crystal & space group & system & experimental value & functional & result \\
\hline
hexagonal H3 N1 Na1 O3 P1 & P63, no. 173 & Cd atom occupying a Na lattice site, 1 in 6 & - & r²SCAN & lattice constant a 5.793 Å; mean distance from the doped site to its 6 nearest neighbours 2.576 Å; change in volume per atom 3.726 % \\
rhombohedral Ge1 Mg1 O6 Sn2 & R3, no. 146 & - & - & r²SCAN & lattice constant a 5.393 Å; lattice constant c 14.60 Å \\
In5Ga3As8 & P3m1 & - & - & r²SCAN & lattice constant a 8.386 Å; lattice constant c 6.907 Å \\
monoclinic Ca2 Mg1 Ni2 & C2/m, no. 12 & Mn atom occupying a Mg lattice site, 1 in 7 & - & PBEsol & lattice constant a 6.900 Å; lattice constant b 8.748 Å; lattice constant c 4.141 Å; mean distance from the doped site to its 4 nearest neighbours 2.440 Å; change in volume per atom -1.126 % \\
A15 V3Ir & Pm-3n & Rh substituting for Ir, 1 in 8 & - & r²SCAN & lattice constant a 4.755 Å; mean distance from the doped site to its 12 nearest neighbours 2.662 Å; change in volume per atom -0.065 % \\
hexagonal Ni3 Si2 Y1 & P6/mmm, no. 191 & - & - & PBEsol & lattice constant a 5.109 Å; lattice constant c 3.597 Å; density 6.560 g/cm³; mean distance to the nearest neighbour 2.430 Å; mean distance from Y to its 18 nearest neighbours 3.066 Å \\
tetragonal Ag1 Ca2 Pd4 Sb3 & P-4m2, no. 115 & In atom occupying a Pd lattice site (site 1 of 3), 12.5% In & - & r²SCAN & lattice constant a 4.422 Å; lattice constant c 11.42 Å; mean distance from the doped site to its 4 nearest neighbours 2.860 Å; change in volume per atom 2.063 % \\
trigonal Cl2 H12 O6 Sr1 & P321, no. 150 & Se atom occupying a Cl lattice site, 1 in 4 & - & HSE06 & lattice constant a 8.097 Å; lattice constant c 4.185 Å; mean distance from the doped site to its 6 nearest neighbours 2.374 Å; change in volume per atom 2.476 % \\
orthorhombic Hg4 Pb1 Se5 & Imm2, no. 44 & - & - & HSE06 & lattice constant a 4.408 Å; lattice constant b 22.79 Å; lattice constant c 6.246 Å; density 7.434 g/cm³; mean distance to the nearest neighbour 2.697 Å; shortest distance between two atoms 2.665 Å \\
ZnBi2MnO6 & R3 & - & - & HSE06 & lattice constant a 5.533 Å; lattice constant c 13.73 Å \\
rhombohedral Al3 Hf2 W1 & R-3m, no. 166 & Sn atom occupying an Al lattice site, 1 in 12 & - & r²SCAN & lattice constant a 5.281 Å; lattice constant c 13.15 Å; mean distance from the doped site to its 6 nearest neighbours 2.730 Å; change in volume per atom 1.423 % \\
rhombohedral Ge1 N8 Si3 Sn2 & R3m, no. 160 & Zr atom occupying a Sn lattice site (6-fold site), 1 in 4 & - & r²SCAN & lattice constant a 5.811 Å; lattice constant c 14.65 Å; mean distance from the doped site to its 6 nearest neighbours 2.131 Å; change in volume per atom 0.725 % \\
L21 ScCo2Sn & - & Lu atom occupying a Sc lattice site, 1 in 8 & - & PBEsol & lattice constant a 6.136 Å; mean distance from the doped site to its 8 nearest neighbours 2.691 Å; change in volume per atom 0.870 % \\
V2Pd9Bi & P4/mmm & - & - & PBEsol & lattice constant a 3.906 Å; lattice constant c 11.81 Å \\
TaVN & P3m1 & Bi substituting for Ta, 1 in 9 & - & r²SCAN & lattice constant a 2.982 Å; lattice constant c 4.793 Å; mean distance from the doped site to its 3 nearest neighbours 2.649 Å; change in volume per atom 2.741 % \\
hexagonal Te1 Y8 & P-62m, no. 189 & Bi atom occupying an Y lattice site (12-fold site), 1 in 24 & - & r²SCAN & lattice constant a 9.322 Å; lattice constant c 3.841 Å; mean distance from the doped site to its 12 nearest neighbours 3.562 Å; change in volume per atom -0.584 % \\
tetragonal In1 Ir8 & I4/mmm, no. 139 & - & - & r²SCAN & lattice constant a 8.271 Å; lattice constant c 3.898 Å; density 20.58 g/cm³; mean distance to the nearest neighbour 2.672 Å; shortest distance between two atoms 2.627 Å \\
PtSe2 & R-3m & W substituting for Pt, 1 in 8 & - & r²SCAN+rVV10 & lattice constant a 3.699 Å; lattice constant c 33.44 Å; mean distance from the doped site to its 6 nearest neighbours 2.536 Å; change in volume per atom 0.185 % \\
NaZnSeH & R-3m & Cd substituting for Zn, 1 in 8 & - & r²SCAN & lattice constant a 3.985 Å; lattice constant c 32.50 Å; mean distance from the doped site to its nearest neighbour 1.775 Å; change in volume per atom 2.030 % \\
orthorhombic W2 Zr3 & Fmmm, no. 69 & - & - & r²SCAN & lattice constant a 4.791 Å; lattice constant b 4.792 Å; lattice constant c 17.25 Å; density 10.76 g/cm³; mean distance to the nearest neighbour 2.853 Å; mean distance from W to its 8 nearest neighbours 2.892 Å \\
CaMg2LaAg4 & R-3m & - & - & r²SCAN & lattice constant a 5.087 Å; lattice constant c 24.33 Å \\
β2-Na2ThF6 & - & - & a = 5.977, c = 3.827 Å (β2, hexagonal) & r²SCAN & lattice constant a 5.946 Å; lattice constant c 3.838 Å \\
rhombohedral Mg7 P1 Sc7 Se13 & R3, no. 146 & - & - & r²SCAN & lattice constant a 9.988 Å; lattice constant c 19.98 Å \\
trigonal Au1 Ni1 Rh1 Zn3 Zr3 & P3, no. 143 & - & - & r²SCAN & lattice constant a 7.150 Å; lattice constant c 3.410 Å \\